DFT results

compound	symmetry	case	functional	remark	result
reaction ScCp3* → ScCp2* + (Cp)* on Al/Sc-terminated Al3Sc(111) precovered with 2.5 (Cp) per nm²	-	2.03 nm² cell	harmonic transition-state theory on rev-vdW-DF2	this method missed its lab check on clean surfaces' barriers; the surface itself rearranges; an adsorbed state may be short-lived; only an estimate, as no saddle converged; may be too fast, as any rise to the separated fragments isn't counted	log₁₀ of the forward rate constant kf (s⁻¹) at 200 °C 5.7; log₁₀ of the forward rate constant kf (s⁻¹) at 300 °C 7.1; log₁₀ of the forward rate constant kf (s⁻¹) at 400 °C 8.0
scandium-doped Hf0.25Zr0.75O2, monoclinic P21/c polymorph, 6.25% cation-site substitution, 1.56% of O sites vacant as compensation	-	stress-free, one quasi-random Zr23Hf7Sc2O63 cell	HSE06 on r2SCAN+rVV10 geometries	not checked against measurements	energy of the highest filled state with respect to the polar Pca2_1 phase's, with the anions as the alignment reference 0.00 eV; conduction band minimum relative to that of the polar Pca21 phase (aligned at the anions) 0.07 eV
Si	Fd-3m, No. 227	(3 1 0) facet, 18.1 Å slab, with a stepped cut in a cell of 10.18 × 10.18 Å at 115°, on one of the slab's two faces, for the Si atom 0.70 Å below the outermost atom	r2SCAN	-	q_Bader -0.02 e; minimum Si-Si distance 2.469 Å
beta-Ga2O3	C2/m	Be on Ga's site next to Si on Ga's site, charge +1, spin 1/2, on the Ga site with 4 O at a mean 1.84 Å and the Ga site with 4 O at a mean 1.84 Å, about Cs symmetry, nucleus: Ga with 4 O at 1.83 to 1.89 Å, 4.37 Å from the atom with the most spin	PBEsol on HSE06 geometries	-	CQ(⁶⁹Ga) 18.8 MHz; Voronoi spin population of the atom -0.001 electrons
amorphous InGaZnO4 surface carrying 6.9 × 10¹⁴ OH/cm²	-	band of the Ga-O stretch of O bonded to Ga and Mo (mixed with the Mo-O stretch of O bonded to Ga and Mo; the higher in wavenumber of 2 such; one mode per cell) at the reacting site after the step O-H* + O-MoO2Cl* → (O)2MoO2* + HCl (earlier: MoO2Cl2 binds at O-H and loses Cl as HCl), 1.2 nm² cell	rev-vdW-DF2	such values missed their lab check in r2SCAN+rVV10; one small patch, and a learned potential made the glass; the product may have lower forms	harmonic frequency 508 cm⁻¹
2D MoS2 (one layer) with added O at 8.6 nm⁻²	-	recoil ejection of SO from the surface, kick along the outward normal to the group SO as a whole, which has 2 S-O bonds to the surface and whose S lies 3.25 Å below the highest atom, 1.40 nm² cell at 0 K, one trajectory after a recoil of 3.075 eV, the departing fragment being the kicked atoms with any ligands that hung on them, less any that have broken away	r2SCAN molecular dynamics	may be off, as the trajectory didn't conserve energy well	force opposing the fragment's departure at 15.52 fs 1.60 eV/Å; force opposing the fragment's departure at 33.97 fs 0.75 eV/Å; force opposing the fragment's departure at 53.7 fs 0.39 eV/Å; force opposing the fragment's departure at 74.37 fs -0.01 eV/Å; force opposing the fragment's departure at 95.37 fs 1.35 eV/Å; force opposing the fragment's departure at 119.37 fs -0.55 eV/Å
In-Ga-Zn oxide (amorphous, 2:1:3 metal atomic ratio)	-	Zn atom (bonded to 4 O; 3.95 Å from the defect) at interstitial H (charge -1; as H on metal; nearest metals Zn at 1.7 Å, Ga at 1.8 Å, In at 2.6 Å, Ga at 3.0 Å and Zn at 3.0 Å)	LAK on r2SCAN geometries	such values missed their lab check; a learned potential made the glass; usually not the lowest form at this charge	⁶⁷Zn quadrupolar coupling constant C_Q 29.0 MHz
monoclinic HfO2(010) sandwiched between W(110) electrodes with 5.6 additional O atoms/nm²	-	Hf atom (bonded to 6 O at 2.06 to 2.25 Å and 1 H at 2.15 Å; bonded to the added H; 2.7 Å into the monoclinic HfO2(010) from the electrode's outer plane) at interstitial H (1.3 Å outside the electrode's outer plane) in a stack	PBEsol ΔSCF on r2SCAN geometries	atoms' shifts narrowly missed their lab check; one small model of the interface; a final state screened by an electron from the metal, up to 1 eV under the poorly screened one; the oxide's binding energies are probably too high	ΔEB(Hf 4f) relative to HfF4 vapor (solid referred to the Fermi level, vapor to the vacuum level) -8.86 eV
a Ge dangling bond (backed by two Si and one Ge) near the interface of SiO2 on relaxed Si0.25Ge0.75(001)	-	1.4 Å into the Si0.25Ge0.75 from interface 1, total charge 0, reaction: Ge• + NH3 → Ge-NH2 + H	HISS	one path at one site in one model; the bonds that change differ from those named; the released atom ends up bonded, not free; an end point may not be fully relaxed; the path dips below its start; not checked against measurements	EIS relative to neutral DB + NH3(g) 0.36 eV
TiN	Fm-3m	cleavage through a sheet of F on N sites in the (100) plane, 2.79 F per nm² or 1 per 4 primitive cells of the plane, neutral cell, cut between atomic planes 2.12 Å apart, with Ti and N outermost on both sides	r2SCAN+rVV10 on r2SCAN geometries	not checked against measurements	W_sep(with F) − W_sep(pure) per F atom for rigid cleavage -0.70 eV; maximum traction under rigid separation (estimated at the r2SCAN peak-traction opening) 31.1 GPa; relative change in cohesive strength vs. the pure crystal (estimated at the r2SCAN peak-stress separation) -8.4 %
vacant Ga site near the interface of pseudomorphic Al0.5Ga0.5N on GaN(0001)	-	1.6 Å into the GaN from interface 2, the N face, (000-1), of GaN against Al0.5Ga0.5N, at a site bonded to 4 N	HISS	one site in one model; the defect moves or rebonds away from this site; not converged with the cell's size; the same calculation in HSE06 missed its lab check	defect effective U parameter centered on charge state +3 0.89 eV
non-crystalline Ga-Zn oxide of metal composition Ga:Zn = 1:5	-	O atom (bonded to 4 Zn; 2.76 Å from the defect) at interstitial H (charge -1; as H on metal; nearest metals Zn at 1.7 Å, Zn at 1.7 Å, Zn at 2.2 Å, Zn at 2.8 Å and Zn at 3.4 Å)	HSE06 on r2SCAN geometries	such values missed their lab check; a learned potential made the glass; usually not the lowest form at this charge	C_Q(¹⁷O) -1.86 MHz